Calculated properties

Mg₃O₂Se [Immm]; RPA@r2SCAN; formation energy: -2.2 eV atom⁻¹
ordered In₀.₂₅Al₀.₇₅P₀.₇₅Sb₀.₂₅ [P3m1]; DFT (PBEsol); formation energy: -0.3 eV atom⁻¹
ordered Mg₀.₅Zn₀.₅O [P4̄m2]; DFT (PBEsol); formation energy: -2.1 eV atom⁻¹
In5Al2Sb7 [I-4m2]; PET-OMat-S (machine-learned potential); formation energy: -0.1 eV atom⁻¹
BaMgIn₂ [Fm3̄m]; PET-OMAD-S (machine-learned potential); formation energy: -0.3 eV atom⁻¹
TaNb₂Mo₅ [I4/mmm]; MS0; formation energy: -0.1 eV atom⁻¹
In₄NSb₂As [Cm]; DFT-LDA; formation energy: 0.0 eV atom⁻¹
AgCu₇ [Fm3̄m]; vdW-DF-cx; formation energy: 0.1 eV atom⁻¹
Zr₂InC [R3̄m]; DFT (PBEsol); formation energy: -0.8 eV atom⁻¹
MgGeN₂ [I4̄2d]; PET-OMat-S (machine-learned potential); formation energy: -0.6 eV atom⁻¹
ZrZn₂Ga [P4/mmm]; PET-OMAD-S (machine-learned potential); formation energy: -0.5 eV atom⁻¹
Ca2SnPb3Te6 [C2]; vdW-DF3-opt1 (remark: doubtful: it includes the strain energy of another functional's geometry); formation energy: -0.8 eV atom⁻¹
GeS₂O₈ [C2/m]; rVV10; formation energy: -1.2 eV atom⁻¹
BaSc₂O₂ [I4/mmm]; LAK; formation energy: -2.5 eV atom⁻¹
BaMnNiSbAs [C2221]; r2SCAN meta-GGA; formation energy: -0.7 eV atom⁻¹
MnCoNi2Te8 [C2/m]; r2SCAN+rVV10 (remark: not the ground state); formation energy: -0.3 eV atom⁻¹